First-principles data

Compound & Symmetry & System & Method & Result & measured \\
\hline
Ta-Cr-Mn-Al compound Ta2CrMn8Al & P3m1 & neutral Mn vacancy (V_Mn) (next to 3 Al, 6 Mn and 3 Ta), 36 atoms per supercell & DFT (PBEsol) & density of states N(E) averaged over approximately E_F ± 0.4 eV 1.252 states/eV per atom; spin polarisation near the Fermi level -0.46 %; total magnetic moment per cell 1.084 μ_B; largest local magnetic moment (spin contribution) 0.633 μ_B & - \\
Ga2AsSb & I-42d & (110) surface, 4.2 Å film & hybrid DFT (HSE06) & computed band gap 1.87 eV & bulk GaAs0.5Sb0.5 (alloy, F-43m): band gap 0.81 eV \\